Q: What does HSE06@PBE give for GaIn₂P₃ (010) (space group Imm2, no. 44) (6.1 Å film)?
A: The electron affinity is 4.3 eV.

Task: estimate the DFT (r2SCAN) result for Cu₂Ge₂Th (100) (space group I4/mmm, no. 139) (8.3 Å film).
Answer: density of states within about 0.2 eV of the Fermi level 0.455 states/eV per atom

Q: What does DFT (PBEsol) give for MnPdTe₂ (10-10) (space group P-3m1, no. 164) (7.1 Å film)?
A: The density of states within about 0.2 eV of the Fermi level is 0.572 states/eV per atom, the spin polarisation near the Fermi level is 25.70 % and the largest spin moment on one atom is 3.722 μB.

Task: estimate the DFT (PBEsol) result for Al₉Ga₂InN₁₂ (space group P31m, no. 157).
Answer: energy of mixing from GaAl3N4 and InAl3N4 in the P3m1 structure -4.864 meV/atom

Task: estimate the DFT (PBE) result for the (11-20) surface of TiNbN2 (space group P-6m2) (8.9 Å film).
Answer: surface energy 2.6 J/m2

Experimentally, GaSb (F-43m) has a band gap of 0.7 eV (ZnS type, 298 K).
Q: What does DFT (PBEsol) give for zinc-blende GaSb (space group F-43m) (remark: doubtful: so small a gap may close between the k-points)?
A: The theoretical band gap is 0.1 eV.

Task: estimate the DFT (PBEsol) result for the neutral N vacancy (V_N) (next to 3 Hf and 3 Zr) in ordered Hf₀.₅Zr₀.₅N (space group P-3m1, no. 164) (32-atom cell, from the pure elements).
Answer: defect formation energy 3.8 eV

Q: What does DFT (r2SCAN) give for Ni₂S₂Tl (space group I4/mmm, no. 139)?
A: The density of states within about 0.2 eV of the Fermi level is 0.865 states/eV per atom.

Task: estimate the HSE06@PBE result for a neutral Pb-on-Cd antisite defect (Pb_Cd) (next to 6 Te) in Cd₂Pb₃S₃Te₂ (space group Cm, no. 8) (30-atom cell).
Answer: theoretical widest gap near the Fermi level 1.153 eV and theoretical gap between filled and empty levels 1.153 eV

Q: What does rigid-ion Morse (force field) give for orthorhombic perovskite O₃SrZr (001) (space group Pnma, no. 62) (11.7 Å film)?
A: The surface energy is 1.9 J/m2.

Q: What does rVV10 give for As substituting for Te (site 3 of 4) in WTi3Te8 (space group P-6m2) (1 in 32) (remark: doubtful: the moment doesn't fit the electron count, so bands are partly filled on this k-mesh)?
A: The theoretical gap between filled and empty levels is 0.000 eV.

Q: What does DFT (r2SCAN) give for neutral interstitial B (Bᵢ) in C₂ScTa (space group R-3m, no. 166) (28-atom cell)?
A: The density of states within about 0.4 eV of the Fermi level is 0.180 states/eV per atom.

Task: estimate the hybrid DFT (HSE06) result for substitutional N (N_C) in a sheet of C (under +1.5% of biaxial strain in its plane, 5.56% N).
Answer: theoretical gap between filled and empty levels 0.000 eV

Task: estimate the DFT (r2SCAN) result for O substituting for N in rock-salt TiN (space group Fm-3m) (12.5% O).
Answer: density of states within about 0.4 eV of the Fermi level 0.378 states/eV per atom

Q: What does PET-OMat-S (machine-learned potential) give for a neutral Te vacancy (next to 4 Mg) in Mg3MnTe4 (space group P-4m2) (32-atom cell, from the pure elements)?
A: The defect formation energy is 3.6 eV.

Task: estimate the hybrid DFT (HSE06) result for a sheet of SSeSn.
Answer: electron affinity 5.0 eV